First-principles data

Q: What does r²SCAN give for the point defect Ga_Zn in rhombohedral ZnPdIr₂Sc₄ (R-3m) (1 of 4 replaced)?
A: The lattice constant a is 4.603 Å, the c lattice constant is 22.59 Å, the mean distance between the dopant and its 8 nearest neighbours is 2.841 Å and the per-atom volume change ΔV/V_0 is 0.222 %.

Q: What does r²SCAN give for monoclinic AgSr₂ (C2/m)?
A: The lattice constant a is 14.36 Å, the cell length b is 4.360 Å and the c lattice constant is 9.591 Å.

Task: estimate the r²SCAN result for Ba2S (P4/nmm).
Answer: lattice constant a 4.554 Å and c lattice constant 12.81 Å

Task: estimate the r²SCAN result for cubic WNb (Fd-3m).
Answer: lattice constant a 6.447 Å, ρ 13.72 g/cc, average nearest-neighbour interatomic distance 2.792 Å and smallest interatomic separation 2.792 Å

Q: What does r²SCAN give for the point defect Pb_Li in monoclinic lithium yttrium tungstate (LiYW₂O₈) (P2/c) (1 of 4 replaced)?
A: The lattice constant a is 5.092 Å, the cell length b is 5.846 Å, the c lattice constant is 11.00 Å, the mean distance between the dopant and its 4 nearest neighbours is 2.402 Å and the per-atom volume change ΔV/V_0 is 2.432 %.

Task: estimate the r²SCAN result for monoclinic Ga₆NP₂As₃ (Pm).
Answer: lattice constant a 6.628 Å, cell length b 3.825 Å and c lattice constant 9.349 Å

Q: What does r²SCAN give for the point defect Bi_Se (site 2 of 3) in monoclinic Cd₆S₂Se₃Te (Cm) (1 of 9 replaced)?
A: The lattice constant a is 15.80 Å, the cell length b is 4.378 Å, the c lattice constant is 10.46 Å, the mean distance between the dopant and its 4 nearest neighbours is 2.848 Å and the per-atom volume change ΔV/V_0 is 1.407 %.

Task: estimate the r²SCAN result for trigonal Al₂TiSr₃O₉ (P-3m1).
Answer: lattice constant a 5.423 Å, c lattice constant 6.651 Å, ρ 4.986 g/cc, average nearest-neighbour interatomic distance 2.065 Å and average distance from Sr to its 12 nearest neighbors 2.713 Å